Mo-doped polar orthorhombic (Pca2_1) HfO$_{2}$ with Mo on 6.25% of the cation sites and compensating vacancies on 3.12% of the cation sites, mechanically free, single SQS configuration Hf$_{29}$Mo$_{2}$O$_{64}$, uniform polarization flip, spacer layers turn polar and polar layers turn into spacers / DFT (PBEsol) (remark: the same calculation in r2SCAN+rVV10 missed its lab check; another path to the same state is lower; real films switch at far lower fields) / intrinsic coercive field from max. dE/dP along the path, forward switching: 12.9 MV/cm / backward-switching intrinsic E$_{c}$, from the steepest gradient of the energy–polarization path: 12.1 MV/cm
clean Ge(001)-2×1, reaction C2H4(g) → C2H4* (addition to dangling bonds; one C atom bonds to each site) at the two atoms of one dimer (bare Ge and bare Ge), 2.56 nm² cell / RPBE//r2SCAN+rVV10 (remark: r2SCAN+rVV10 missed its lab check on barriers) / activation barrier relative to the adsorbed state: 0.27 eV / E$_{TS}$ relative to separated reactants: 0.21 eV / E$_{a}$,rev: 0.77 eV
hydroxyl-terminated α-Al$_{2}$O$_{3}$(0001), 15.3 bridging OH per nm², reaction O-H* + (O)2MoF4* → (O)3MoF3* + HF (later ligand exchange; following O-H* + MoF6 → O-MoF5* + HF and then O-H* + O-MoF5* → (O)2MoF4* + HF; the grafted Mo is bonded to two O and one OH of the surface), periodic surface cell, 1.37 nm² / transition-state theory on ωB97M-V//r2SCAN+rVV10 (remark: r2SCAN+rVV10 missed its lab check on barriers; the products lie above the transition state) / decadic logarithm of the kinetic constant for passing over the barrier, k in s⁻¹, at 100 °C: 2.1 / decadic logarithm of the kinetic constant for passing over the barrier, k in s⁻¹, at 200 °C: 4.4 / decadic logarithm of the kinetic constant for passing over the barrier, k in s⁻¹, at 300 °C: 5.9 / decadic logarithm of the kinetic constant for passing over the barrier, k in s⁻¹, at 400 °C: 7.0
amorphous indium gallium zinc oxide with an atomic ratio of In:Ga:Zn = 5:1:3, Ga atom (bonded to 4 O at 1.83 to 1.87 Å), non-defective cell, melt-quench realization 1 / LAK on r2SCAN geometries (remark: such values missed their lab check; a learned potential made the glass) / gallium-71 quadrupolar coupling C_Q: 16.9 MHz
cluster of 6 Pd atoms on the bare GaN(10-10) surface, lowest-energy isomer identified, without surface reaction / r2SCAN+rVV10 (remark: this method missed its lab check; a larger cell may hold a lower, longer shape; this method wrongly makes the bulk metal magnetic) / formation energy per atom with respect to bulk metal: 0.90 eV
monoclinic ZrO$_{2}$, $\mathrm{N_{O}}$, minimum-energy configuration at every charge state / HSE06 hybrid DFT (remark: not checked against measurements) / variation in defect formation energy with Fermi level at the top of the valence band, charge state -1, isotropic volume change of -1.5%: 51 meV / variation in defect formation energy with Fermi level at the top of the valence band, charge state -1, isotropic volume change of +1.5%: -28 meV / ΔE$_{form}$ (-2% biaxial strain, (001) plane, q = -1, E$_{F}$ at VBM): 193 meV / ΔE$_{form}$ (+2% biaxial strain, (001) plane, q = -1, E$_{F}$ at VBM): -109 meV / change in defect formation energy at -1% strain under uniaxial stress along [100], charge state -1, Fermi level at the VBM: 53 meV / change in defect formation energy at +1% strain under uniaxial stress along [100], charge state -1, Fermi level at the VBM: -49 meV
clean Si(001)-2×1, calculated in a cell of four dimers, reaction BH3(g) → BH2* + H* (dissociative adsorption) at the two atoms of one dimer (bare Si and bare Si), 1.18 nm² cell / rev-vdW-DF2//r2SCAN+rVV10 (remark: r2SCAN+rVV10 missed its lab check on barriers) / activation barrier relative to the adsorbed state: 0.06 eV / E$_{TS}$ relative to separated reactants: -1.89 eV / E$_{a}$,rev: 0.04 eV
+2 charge state of a peroxide created by self-trapping of holes in a-In-Ga-O (In-to-Ga ratio of 1 to 2), arithmetic mean over sites at the VB maximum, E$_{C}$ − E$_{F}$ = 0, reference: pristine film / DD-PBE0 (remark: a learned potential made the glass; not checked against measurements, and a related check on crystals missed) / defect formation energy, q = +2: 4.44 eV
SiGe (F-43m) with a substitutional gallium concentration of 1.5×10²¹ cm⁻³ (6.25% of the germanium sublattice), ordered alloy supercell, periodic charge-neutral doping, pristine r2SCAN lattice constants, SOC not included / r2SCAN meta-GGA (remark: not checked against measurements) / hole Fermi energy measured down from the top of the valence band: 0.428 eV / conduction band minimum relative to the Fermi level: 1.130 eV
amorphous Si$_{3}$N$_{4}$ with 4.3×10¹⁴ cm⁻² NH$_{2}$ and 4.3×10¹⁴ cm⁻² NH, reaction N-H* + Ru(tmm)(CO)3 → N-Ru(CO)3(tmm·H)* (Ru(tmm)(CO)3 = tricarbonyl(trimethylenemethane)ruthenium) at a full inhibitor layer of trichloro(propyl)silane (bound by Si(nPr)Cl3 + H* → SiC3H7Cl2* + HCl; 2.6 per nm²), 1.16 nm² surface unit cell, gas-phase pressure of 10 Pa / transition-state theory on r2SCAN+rVV10 (remark: not checked against measurements; a higher saddle may lie on the way; from a constrained structure, not a true saddle; its edge-sharing tetrahedra may be unusually reactive; one patch of a glass that a learned potential made; the product can fall back, so it assumes a further step that takes 1 s; the slab has a lower form; with estimated vibrations) / log10(r$_{net}$ / s⁻¹) per site at 150 °C, competing reactions neglected: -39.3 / log10(r$_{net}$ / s⁻¹) per site at 250 °C, competing reactions neglected: -34.4 / log10(r$_{net}$ / s⁻¹) per site at 350 °C, competing reactions neglected: -31.0
the product complex of the gas-phase reaction HN(CH3)2 + Si(O)(OSiH3)3 → CH3NHCH2 + Si(OH)(OSiH3)3, doublet; second reactant: a molecular model of a non-bridging oxygen, which is an Si-O radical; surface modeled: silica / PBE0-D3(BJ)//ωB97X-D3(BJ) (remark: not checked against measurements) / ΔH(298 K) relative to separated reactants: -163.4 kJ mol⁻¹
bare (001) face of TiSi$_{2}$ in the C54 structure (Strukturbericht notation), reaction Hacac → acac* + H* (by O-H scission; Hacac = acetylacetone (enol)), simulation cell cross-section 1.57 nm² / optB88-vdW//r2SCAN+rVV10 (remark: not checked against measurements; other bonds change too; the slab has a lower form) / energy change from isolated reactants to adsorbed products, surface annealed: -2.95 eV
the gas-phase dissociative electron attachment e⁻ + Bi(SiH3) → Bi + SiH3⁻ / CCSD(T)//ωB97X-D3(BJ) (remark: not checked against measurements) / thermochemical onset at 0 K: 0.47 eV
gas-phase dissociative ionization e⁻ + ScCp → Sc + Cp⁺ + 2 e⁻ / B2GP-PLYP-D3(BJ)//ωB97X-D3(BJ) (remark: not checked against measurements) / thermochemical onset at 0 K: 11.72 eV
outward hopping of atomic N at the Rh(110) facet, 1.6 N nm⁻², initial state: lowest-energy site 2.15–4.3 Å deep, final state: lowest-energy site ≤ 2.15 Å deep / r2SCAN+rVV10 + harmonic transition-state theory on rescaled rev-vdW-DF2 geometries and vibrations (remark: run without spin, though it may be magnetic) / log₁₀ rate constant (s⁻¹) at 200 °C: 0.3 / log₁₀ rate constant (s⁻¹) at 300 °C: 2.5 / log₁₀ rate constant (s⁻¹) at 400 °C: 4.0
monoclinic HfO2 in P21/c, F on O's site next to Si on Hf's site, charge -1, on the O site with 4 Hf at 2.14 to 2.25 Å / r2SCAN meta-GGA / Q_O (Bader, single atom at r = 3.1 Å from the defect centre): -1.30 e / Q_O (Bader, single atom at r = 3.2 Å from the defect centre): -1.31 e / Q_O (Bader, single atom at r = 3.4 Å from the defect centre): -1.36 e / Q_O (Bader, single atom at r = 3.5 Å from the defect centre): -1.30 e / Q_O (Bader, single atom at r = 3.7 Å from the defect centre): -1.35 e / Q_Hf (Bader, single atom at r = 3.8 Å from the defect centre): 2.66 e
amorphous InGaZnO4, O atom (bonded to 1 Ga and 3 Zn; 3.24 Å from the defect) at interstitial H (charge -1; as a hydroxyl; nearest metals Ga at 2.2 Å, Ga at 2.5 Å, Ga at 2.7 Å, Zn at 2.8 Å and In at 3.0 Å) / r2SCAN meta-GGA (remark: not checked against measurements; a learned potential made the glass; metals trap two of the electrons, and in HSE06 such forms are almost never as stable as charge +1; includes a lasting rearrangement of the glass; without the cell's charged background, about 0.2 eV higher per unit of positive charge; with the core hole its sign may differ) / initial-state O 1s core-level binding energy shift relative to the O average in the defect-free film: -0.56 eV / change in the atom's initial-state O 1s binding energy on introducing the defect: -0.91 eV
methylated silica glass (SiCOH) with three Si atoms for every two methyl groups (simulation cell Si$_{27}$C$_{18}$O$_{45}$H$_{54}$), reaction Si-CH3 + HF → Si-F + CH4 of one molecule with one Si-CH3 bond, reactant complex at a single typical site: bond length 1.83 Å, Si under attack with 3 O and 1 C neighbors, departing C with 3 H and 1 Si neighbors at 108°, 111° and 113° to the bond / r2SCAN+rVV10 (remark: the glass is a bond-switching model) / q$_{Bader}$(attacked Si): 3.15 e / AIM charge on the departing carbon atom: -0.75 e / net atomic charge of the molecule's F from Bader analysis: -0.80 e / Bader charge on the transferred H atom: 0.76 e
gaseous Rh(acac), name: (acetylacetonato)rhodium / binary-encounter-Bethe (BEB) theory on Hartree-Fock orbitals with an ωB97M-V threshold (remark: not checked against measurements; Hartree-Fock's electronic state may differ from DFT's; a ground state's spin is unsure; spin-contaminated) / maximum total ionisation cross section by electron impact: 20.6 Å² / energy of the electron-impact ionisation cross-section maximum: 80 eV
the gas-phase dissociative ionization e⁻ + SiCl2(OSiH3) → SiCl2⁺ + SiH3O + 2 e⁻ / r2SCAN-D4//ωB97X-D3(BJ) (remark: not checked against measurements) / thermochemical onset at 0 K: 13.22 eV
gaseous ZrCp(NMe2)2⁻, singlet, anion of: (cyclopentadienyl)bis(dimethylamido)zirconium / r2SCAN-D4//ωB97X-D3(BJ) (remark: a ground state's spin is unsure; more diffuse functions might bind the anion more; the ion is at best metastable) / electronic energy difference (triplet minus singlet): 0.01 eV
fluorine-on-oxygen substitutional defect in amorphous indium-gallium-zinc oxide (In:Ga:Zn molar ratio of 2:1:3), O site, d(Zn–O) = 1.85, 2.10 Å and d(In–O) = 2.15 Å in the defect-free cell / HSE06 (relaxed in HSE06) (remark: a learned potential made the glass; not checked against measurements; one site in one model) / ΔE$_{rxn}$ of O vacancy filling (½F$_{2}$ reference, charge 0 → +1, E$_{F}$ = E$_{C}$, negative when favored): -4.42 eV / ΔE$_{rxn}$ of O vacancy filling (½F$_{2}$ reference, charge +2 → +1, E$_{F}$ = E$_{C}$, negative when favored): -4.31 eV
amorphous SiO2 with 4.1 OH per nm², tricarbonyl(1,3-cyclohexadiene)ruthenium adsorbed on a full inhibitor layer of (dimethylamino)trimethylsilane (bound by SiMe3(NMe2) + H* → SiC3H9* + C2H7N; 2.8 per nm²), 1.45 nm² cell, gas at 10 Pa / transition-state theory on rev-vdW-DF2//r2SCAN+rVV10 (remark: not checked against measurements; one patch of a glass that a learned potential made; the slab has a lower form; with estimated vibrations) / log₁₀ of the equilibrium fractional surface coverage of the undissociated molecule at 250 °C, reactions excluded: -10.7
zinc blende ZnO doped with 4.17% Mg on the cation sites, 0 GPa, Zn$_{46}$Mg$_{2}$O$_{48}$ quasirandom supercell, single configuration / HSE06 on r2SCAN+rVV10 geometries (remark: this method missed its lab check) / calculated bandgap energy (counting any defect levels): 2.54 eV
thermal ALD of Ir on Ir(111) from Ir(EtCp)(CO)2, then H2, doses: 10 Pa for 2 s then 100 Pa for 10 s, with 5 s purges / a mean-field microkinetic model on r2SCAN+rVV10//rev-vdW-DF2 (worse than guessing on published processes) (remark: this model missed its lab check; the precursor already loosens a ligand as it lands; the model has no sink for the precursor's carbon, so any that stays limits growth; self-limited growth, with solid C favoured) / net growth per cycle (GPC) of Ir at 300 °C: 0.27 atoms/nm²
AlN in P6$_{3}$mc, growth-type intrinsic stacking fault (I1) on (0001) / r2SCAN meta-GGA (remark: not checked against measurements) / fault energy per unit area: 106 mJ/m² / unrelaxed fault energy: 112 mJ/m²
Cs2AgAuCl6 in Fm-3m, r2SCAN structure / HSE06 + Boltzmann transport with a constant mean free path (remark: not checked against measurements; without dispersion, so weakly bound layers or chains may lie too far apart) / [ρ(B) − ρ(0)]/ρ(0) (orbital, B ⊥ J, mean of three axes, Bλ = 100 T nm): 2.3 % / [ρ(B) − ρ(0)]/ρ(0) (orbital, B ⊥ J, mean of three axes, Bλ = 1000 T nm): 47 % / orbital Δρ/ρ (B ∥ I, three-axis average, Bℓ = 100 T nm): 0.54 % / orbital Δρ/ρ (B ∥ I, three-axis average, Bℓ = 1000 T nm): 8.7 %
La-substituted wurtzite Al$_{0.67}$Sc$_{0.33}$N (4.17% cation-site substitution), unstressed single-domain crystal, disorder represented by a single Al$_{30}$Sc$_{16}$La$_{2}$N$_{48}$ quasirandom cell / r2SCAN+rVV10 (remark: not checked against measurements) / elastic stiffness C$_{11}$: 285 GPa / elastic stiffness C$_{12}$: 145 GPa / elastic stiffness C$_{13}$: 127 GPa / elastic stiffness C$_{33}$: 206 GPa / elastic stiffness C$_{44}$: 92 GPa
Mg-substituted wurtzite ZnO (75% cation-site substitution), 0 GPa, Mg$_{36}$Zn$_{12}$O$_{48}$ quasirandom supercell, single configuration / HSE06 hybrid DFT (remark: not checked against measurements) / squared thickness-mode coupling factor k_t²: 20.0 %
Si4O5N2 on Si(001), Si dangling bond (backed by three Si, a model of the Pb1 centre) near the interface, 1.0 Å into the Si from interface 2, total charge 0, reaction: Si-H → bare Si + H in a nearby bond / RPBE + transition-state theory with a kT/h prefactor (remark: one path at one site in one model; the products have a lower arrangement; the same calculation in HSE06 missed its lab check) / log10 of the ZPE-corrected reverse rate constant in s⁻¹ at 125 °C: 10.8 / log10 of the ZPE-corrected reverse rate constant in s⁻¹ at 400 °C: 11.9
amorphous indium gallium zinc oxide with an atomic ratio of In:Ga:Zn = 1:1:4, O atom (bonded to 2 In and 2 Zn at 2.03 to 2.18 Å), non-defective cell, melt-quench realization 2 / HSE06 on r2SCAN geometries (remark: such values missed their lab check; a learned potential made the glass) / electric quadrupole coupling constant C_Q of the O-17 nucleus: -2.28 MHz
initially bare TiN(111), ending in Ti, after replacing 6.5 N per nm² by 3 Cl each, 0.93 nm² cell / r2SCAN+rVV10 (remark: a rebuilt layer, which a real surface needn't reach; r2SCAN+rVV10's magnetism here may be an artefact; the slab may be too thin) / broken back-bond count per simulation cell: 14